First-principles data

## ZrTa2C3 (C2/m)
PET-OMAD-S (machine-learned potential) results
volume: 11.4 Å³ per atom